With DFT-LDA, we obtain for a neutral germanium-site vacancy (VGe) in tetragonal IrPdGe in P4/nmm (24-atom cell, from the pure elements) (remark: doubtful: it includes the strain energy of another functional's geometry) a formation energy E_f of 3.8 eV.

With PET-OMAD-S (machine-learned potential), we obtain for a neutral Al interstitial in Al in Fm-3m (27-atom cell, from the pure elements) a formation energy E_f of 3.9 eV.

Calculations on a neutral oxygen-site vacancy (VO) (next to 6 Mg) in cubic Mg3CuO4 in Pm-3m (32-atom cell, from the pure elements) with DFT-LDA yield a formation energy E_f of 7.1 eV.

Calculations on a neutral lead-site vacancy (VPb) in tetragonal Li4PbSe2I2 in P4/mmm (36-atom cell, from the pure elements) with GGA-PBEsol yield a formation energy E_f of 2.6 eV.